DFT results

With B2GP-PLYP-D3(BJ)//ωB97X-D3(BJ), we obtain for the gas-phase ion-pair formation e⁻ + MoO2Cl2(SMe2) → MoO2Cl2⁻ + Me2S⁺ + e⁻ (remark: not checked against measurements) a thermochemical threshold at 0 K of 6.83 eV.
With HSE06 on r2SCAN geometries, we obtain for an In atom (neighbours O at 2.09, 2.09, 2.12, 2.20 and 2.47 Å; nearest metal Ga at 3.07 Å; 2.7 Å from the defect) at an O vacancy (charge +1; the missing O was bonded to 3 In and 1 Ga; nearest metals In at 1.6 Å, Ga at 2.0 Å, In at 2.5 Å, In at 2.7 Å and Zn at 3.3 Å) in amorphous multicomponent oxide with In, Ga and Zn cations in a mole ratio of 3:2:1 (remark: not checked against measurements; a learned potential made the glass; it may ionize in a larger cell; this method's Ga and In couplings were 30 to 70% too small in two measured radicals; the isotropic part lacks core polarization; this form is never the stable one in HSE06) a ¹¹⁵In Fermi contact hyperfine coupling of 237 MHz, a principal ¹¹⁵In hyperfine coupling constant of least magnitude of 236 MHz, a principal hyperfine parameter Aii of ¹¹⁵In (second largest in magnitude) of 236 MHz and a ¹¹⁵In A-tensor principal value (largest by absolute value) of 240 MHz.
Calculations on O at an interstitial site in wurtzite GaN [P63mc, hexagonal] (overall spin moment 1 μB when the defect charge is +1, 0 μB when it is 0) with HSE06 (remark: the same atoms are lower as another defect; other motions may carry the capture; such barriers missed their lab check, and real ones can be far lower) yield an electron capture barrier from Marcus theory (initial charge state +1) of 0.20 eV.
Calculations on the reaction Hf(OiPr)4 → C12H27HfO4* + H* (by C-H scission; Hf(OiPr)4 = tetraisopropoxohafnium) at a full inhibitor layer of (dimethylamino)trimethylsilane (bound by SiMe3(NMe2) → SiC5H14N* + ½ H2; 1.9 per nm²) on bare (0001) face of ruthenium (1.57 nm² surface unit cell) with optB88-vdW//r2SCAN+rVV10 (remark: not checked against measurements; the inhibitors move aside, over an unknown barrier) yield a reaction energy from the separated reactants to the adsorbed products of -0.72 eV.
Calculations on Sm-doped polar orthorhombic ZrO2 (Pca2₁) with Sm on 6.25% of cation sites and charge-compensating vacancies on 1.56% of O sites (zero stress, single Zr30Sm2O63 SQS, single domain, axis 1 ∥ long axis, axis 3 ∥ P (fluorite reference)) with LDA (remark: not checked against measurements) yield a stiffness matrix element C11 of 376 GPa, a stiffness matrix element C22 of 373 GPa, a stiffness matrix element C33 of 360 GPa, a stiffness matrix element C23 of 128 GPa, a stiffness matrix element C13 of 128 GPa and a stiffness matrix element C12 of 159 GPa.
Calculations on the gas-phase dissociative ionization e⁻ + MoEtCl → MoEt + Cl⁺ + 2 e⁻ with B2GP-PLYP-D3(BJ)//ωB97X-D3(BJ) (remark: not checked against measurements) yield a thermochemical threshold at 0 K of 17.34 eV.
With DD-RSH-CAM, we obtain for Cu on Ti's site in rhombohedral BaTiO3 [R3m] (remark: less sure for a partly filled d or f shell; this method missed its lab check) a (2-/-) level relative to the valence band maximum of 0.97 eV, a (2-/-) level's depth below the conduction band minimum of 4.33 eV, a (3-/2-) level relative to the valence band maximum of 4.52 eV and a (3-/2-) level's depth below the conduction band minimum of 0.78 eV.
With B2GP-PLYP-D3(BJ)//ωB97X-D3(BJ), we obtain for the gas-phase ion-pair formation e⁻ + Et2O → OEt⁻ + C2H5⁺ + e⁻ (parent molecule: diethyl ether) (remark: not checked against measurements) a thermochemical threshold at 0 K of 9.98 eV.
Calculations on In migration by the vacancy mechanism in MgO [Fm-3m] (path: the lowest for long-range travel, on Mg's site, paired with a vacancy of Mg, charge -1) with PBEsol (remark: not checked against measurements) yield an E_mig of 2.17 eV.
With HSE06, we obtain for an O vacancy holding two H (charge +1; as two H on metals; the missing O was bonded to 3 Ga and 1 Zn; nearest metals Ga at 1.8 Å, Ga at 2.0 Å, Ga at 2.4 Å, Zn at 2.5 Å and Ga at 3.5 Å) in amorphous multicomponent oxide with In, Ga and Zn cations in a mole ratio of 1:4:1 (remark: not checked against measurements; a learned potential made the glass; the structure isn't a minimum in HSE06) a relative energy referenced to the average of the two adjacent charge states (if positive, not stable at any Fermi level) of 2.24 eV.
With LC-ωPBE-D3(BJ)/SMD//B3LYP-D4, we obtain for the Si-N cleavage reaction in the SiN_x wet etch by aqueous HF (model cluster Si(OH)3-NH2) (3 additional explicit water molecules, 1 M etchant, associative mechanism) (remark: this method missed its lab check) a Gibbs free energy of the reactant complex relative to the separated reactants at 25 °C of 1.0 kJ mol⁻¹, a G(TS1) − G(separated reactants) for Si–F formation at 25 °C of 11.3 kJ mol⁻¹, a G(adduct intermediate) − G(separated reactants) at 25 °C of -43.4 kJ mol⁻¹, a relative free energy of TS2 at 25 °C (Si-N cleavage, separated reactants taken as zero) of -20.0 kJ mol⁻¹ and a G(product complex) − G(separated reactants) at 25 °C of -45.6 kJ mol⁻¹.
With r2SCAN+rVV10, we obtain for Al-doped rutile TiO2 with 2 Al replacing Ti and 1 O vacancy per 16 formula units (lowest arrangement found, (001) film at 0% biaxial strain, space group Fmm2, the ideal rutile cell's axes a ≤ b) (remark: this method missed its lab check; functionals disagree on whether it's polar; the cell is polar, so this may be a frozen ferroelectric's response; r2SCAN+rVV10 missed a lab check of how strain shifts anatase's soft mode; undoped rutile TiO2 comes out much too soft) an ω_soft (E ∥ a) of 80 1/cm, a b-axis soft-mode frequency of 80 1/cm, a soft phonon frequency for polarization along c of 34 1/cm, a fractional soft-mode contribution to ε_ion along a of 0.47, a soft-mode fraction of the ionic dielectric tensor component ε_ion,bb of 0.47 and a soft-mode share of the c-axis lattice permittivity of 0.83.
Calculations on gaseous MgH(tBu) (name: (tert-butyl)hydridomagnesium) with ωB97X-D3(BJ) yield a Mg–H interatomic distance (central atom to ligand) of 1.710 Å, a Mg–C interatomic distance (central atom to ligand) of 2.109 Å and a C–Mg–H interatomic angle of 180 deg.
Calculations on decomposition of adsorbed Co(CO)3 to adsorbed Co(CO)2 and adsorbed CO on Al/Co-terminated CoAl(110) with rev-vdW-DF2 (remark: an earlier saddle may be higher) yield a Co-O bond length in the transition state (breaking bond) of 2.69 Å, a TS imaginary mode frequency with a frozen slab (absolute value) of 123 1/cm, a net Bader charge on the adsorbate in the activated complex of -1.09 e and an E_ZPE(TS) − E_ZPE(IS) of -0.05 eV.
With LC-ωPBE-D3(BJ)/SMD//B3LYP-D4, we obtain for the breaking of the B–F bond of [B(OH)3-F]⁻(aq) by a water molecule with the aid of HF (reactants plus 3 explicit H2O, etchant conc. 1 M, dissociative mechanism) (remark: this method missed its lab check) a G(product complex) − G(separated reactants) at 25 °C of 31.8 kJ mol⁻¹.
With r2SCAN with HSE06 band edges, we obtain for Pt at an interstitial site in beta-Ga2O3 [C2/m, monoclinic] (chemical potentials referenced to the elemental phases) (remark: a lower state may be missing; not checked against measurements) a formation energy (EF = Eg/2) of 4.23 eV and a q minimizing the formation energy E_f(q) at EF = Eg/2 above the VBM of 2 e.
With HSE06, we obtain for a Ge dopant on a W site in 2H-WSe2 (remark: a lower state may be missing) a highest stable defect charge state of 1 e.
With PBEsol, we obtain for Al-doped rutile TiO2 with 2 Al replacing Ti and 1 O vacancy per 8 formula units (lowest-energy arrangement considered, (101) film with in-plane lattice parameters fixed to those of IrO2, SG P1) (remark: not checked against measurements) a lowest optical phonon frequency ω(Γ) for the 23-atom cell with no LO-TO correction of 91 1/cm and a frequency of the highest zone-center optical mode (23 atoms per cell, no LO/TO splitting) of 851 1/cm.
With LAK on r2SCAN geometries, we obtain for an O atom (bonded to 2 In and 2 Zn; 3.47 Å from the defect) at interstitial H (charge -1; as a hydroxyl; nearest metals Zn at 2.3 Å, In at 2.6 Å, In at 2.8 Å, Zn at 2.9 Å and In at 2.9 Å) in amorphous multicomponent oxide with In, Ga and Zn cations in a mole ratio of 5:1:6 (remark: such values missed their lab check; a learned potential made the glass; it may ionize in a larger cell; metals trap two of the electrons, and in HSE06 such forms are almost never as stable as charge +1) a ¹⁷O quadrupolar coupling constant C_Q of 2.89 MHz.
With r2SCAN-D4//ωB97X-D3(BJ), we obtain for F⁻ production by DEA to gas-phase C6F14 with CF3CF2CFCF2CF2CF3 as the neutral fragment (parent molecule: perfluorohexane) (remark: not checked against measurements) a thermochemical threshold at 0 K of 1.37 eV.
Calculations on the band of the umbrella of CH3 bonded to C (3 modes per cell) at the reacting site after the step Si-H* + Hf(NEtMe)4 → Si-Hf(NEtMe)3* + HNEtMe on H-saturated Si(100)-2×1 (two H per dimer, one on each Si) (1.2 nm² supercell) with rev-vdW-DF2 (remark: not checked against measurements; the product may have lower forms) yield an IR intensity per cell with the field normal to the surface of 7.5 km/mol.
With RPBE on rescaled rev-vdW-DF2 geometries, we obtain for substitutional Sb on one Al site 4.0 Å below the Al-terminated Al3Ta(110) surface (remark: the same calculation in rev-vdW-DF2 missed its lab check on pure metals) a substitution energy E_sub with SbH3 gas minus 3/2 H2 as the Sb reservoir and solid Al as the Al reservoir of 0.94 eV.
With LAK, we obtain for Lu5Pb3 [P63/mcm] (r2SCAN structure) a ballistic conductance per unit area across the (0001) plane of 0.212 ×10¹⁵ S/m², a ballistic conductance per unit area across the (10-10) plane of 0.159 ×10¹⁵ S/m², a ballistic conductance per unit area across the (11-20) plane of 0.161 ×10¹⁵ S/m² and a ballistic conductance per unit area across the (10-11) plane of 0.199 ×10¹⁵ S/m².
With harmonic transition-state theory on optB88-vdW//rev-vdW-DF2, we obtain for SiH2Br* → SiHBr* + H* on the Si-terminated tetragonal MoSi2(112) surface (remark: the same calculation in rev-vdW-DF2 missed its lab check on barriers) a log10 k_fwd (s⁻¹) at 200 °C of 4.9, a log10 k_fwd (s⁻¹) at 300 °C of 6.2, a log10 k_fwd (s⁻¹) at 400 °C of 7.2 and a base-10 logarithm of the per-site reverse rate constant in s⁻¹ at 300 °C and unit coverages of 4.2.
Calculations on an isolated H⁰–As⁰ atom pair (energies in the center-of-mass system, classical scattering by the repulsive branch of the lowest state identified) with scalar-relativistic r2SCAN (remark: not checked against measurements) yield a momentum-transfer cross section at 100 eV of 0.883 Å², a momentum-transfer cross section at 300 eV of 0.382 Å², a momentum-transfer cross section at 1000 eV of 0.135 Å² and a momentum-transfer cross section at 3000 eV of 0.0427 Å².
With rev-vdW-DF2, we obtain for a RhSi(010) slab [Pnma, orthorhombic] (axes: 5.6 × 3.1 × 6.4 Å) (remark: not checked against measurements) a work function of 5.0 eV.
Calculations on the gas-phase ion-pair formation e⁻ + FeI2(CO) → FeI2⁻ + CO⁺ + e⁻ with B2GP-PLYP-D3(BJ)//ωB97X-D3(BJ) (remark: not checked against measurements) yield a thermochemical threshold at 0 K of 12.13 eV.
With HISS, we obtain for an amorphous ZrO2/Al2O3 bilayer with both layers amorphous (at interface 1) (remark: one small model of the interface; the same calculation in HSE06 missed its lab check) a valence-band-edge difference, amorphous ZrO2 minus amorphous Al2O3 of 0.12 eV and an electron barrier height from the amorphous ZrO2 CBM to the amorphous Al2O3 CBM of 0.53 eV.
With r2SCAN+rVV10, we obtain for the reaction Ru(tmm)(CO)3 → Ru(tmm)(CO)2* + CO* (Ru(tmm)(CO)3 = tricarbonyl(trimethylenemethane)ruthenium) at a full inhibitor layer of trimethoxy(propyl)silane (bound by Si(nPr)(OMe)3 → SiC5H13O2* + CH2O* + ½ H2; 2.0 per nm²) on bare (110) face of tungsten (1.48 nm² surface unit cell) (remark: not checked against measurements; other bonds change too; the inhibitors move aside, over an unknown barrier; the top may be a constrained point on the way into the layer) a transition-state level, with the zero of energy at the separated reactants of 1.09 eV and a transition-state destabilization by the inhibitor (positive if raised), inhibited minus uninhibited surface at their respective best sites of 6.82 eV.
With transition-state theory on rev-vdW-DF2//r2SCAN+rVV10, we obtain for the reaction O-H* + Ru(cymene)(chd) → O-Ru(chd)(cymene·H)* (Ru(cymene)(chd) = (1,3-cyclohexadiene)(p-cymene)ruthenium) on Cu2O(100) with 5.6 bridging OH/nm² (model of native copper oxide) (1.43 nm² slab cell, gas phase at 10 Pa) (remark: this method missed its lab check on sticking probabilities; a lower path may exist; crowded by its periodic images; the product can fall back, so it assumes a further step that takes 1 s; with estimated vibrations) a log10 of the site-normalized net reaction rate in s⁻¹ at 150 °C, with competing channels neglected of -21.1, a log10 of the site-normalized net reaction rate in s⁻¹ at 250 °C, with competing channels neglected of -20.3, a log10 of the site-normalized net reaction rate in s⁻¹ at 350 °C, with competing channels neglected of -19.7 and a log10 of the site-normalized net reaction rate in s⁻¹ at 450 °C, with competing channels neglected of -19.2.
Calculations on an R-type WS2 homobilayer switching from AbA BcB to AbA CaC stacking by interlayer sliding (at 1 GPa vertical pressure, sites listed from the bottom up, capitals for anions) with LDA (remark: not checked against measurements) yield a Frenkel-Kontorova shear soliton energy of 1.302 eV/nm, a Frenkel-Kontorova tensile soliton energy of 2.063 eV/nm and a tensile domain wall width (Frenkel-Kontorova model) of 5.26 nm.
With ωB97M-V//ωB97X-D3(BJ), we obtain for the gas-phase protolysis Ru(C2H5)Cp(CO)2 + CH3OH → Ru(C2H5)(CH3O)(CO)2 + CpH (remark: this method missed its lab check on activation energies; the saddle lies below the separated products; part of the path wasn't followed, so the barrier may be higher) an enthalpy of activation at 298 K (singlet pathway, from separated reactants) of 135.3 kJ mol⁻¹.